IrCu3Zn4 (Pmma, No. 51)
functional: r2SCAN
width of the photon-energy range with hyperbolic dispersion: 0.00 eV
avg. Im ε_inter for λ from 800 to 2500 nm: 43

Nb4Mo3Re (Pmmm, No. 47)
functional: r2SCAN
width of the photon-energy range with hyperbolic dispersion: 0.00 eV
avg. Im ε_inter for λ from 800 to 2500 nm: 34

Sc3MgO (Pmmm)
functional: r2SCAN
width of the photon-energy range with hyperbolic dispersion: 0.00 eV
avg. Im ε_inter for λ from 800 to 2500 nm: 26

Ni4In3Ga2 (C2/m, No. 12)
functional: r2SCAN
width of the photon-energy range with hyperbolic dispersion: 0.00 eV
avg. Im ε_inter for λ from 800 to 2500 nm: 39

CaRhZn (Imma, No. 74)
functional: r2SCAN
width of the photon-energy range with hyperbolic dispersion: 0.00 eV
avg. Im ε_inter for λ from 800 to 2500 nm: 39

HfZrTiAg (P4mm, No. 99)
functional: r2SCAN
width of the photon-energy range with hyperbolic dispersion: 0.00 eV
avg. Im ε_inter for λ from 800 to 2500 nm: 43

Sr4Pd3Bi8 (P-4m2, No. 115)
functional: r2SCAN+rVV10
width of the photon-energy range with hyperbolic dispersion: 0.00 eV
avg. Im ε_inter for λ from 800 to 2500 nm: 28

La4As2Cl3 (P-3m1)
functional: r2SCAN+rVV10
width of the photon-energy range with hyperbolic dispersion: 0.33 eV
avg. Im ε_inter for λ from 800 to 2500 nm: 14

Zr2Ni6Zn (C2/m, No. 12)
functional: r2SCAN
width of the photon-energy range with hyperbolic dispersion: 0.00 eV
avg. Im ε_inter for λ from 800 to 2500 nm: 57

Ca2Au7Zn (P-4m2, No. 115)
functional: r2SCAN
width of the photon-energy range with hyperbolic dispersion: 0.00 eV
avg. Im ε_inter for λ from 800 to 2500 nm: 32

Y4ScAg (P4/mmm, No. 123)
functional: r2SCAN
width of the photon-energy range with hyperbolic dispersion: 0.00 eV
avg. Im ε_inter for λ from 800 to 2500 nm: 26

Sc2RhPtAl4 (Amm2, No. 38)
functional: r2SCAN
width of the photon-energy range with hyperbolic dispersion: 0.00 eV
avg. Im ε_inter for λ from 800 to 2500 nm: 31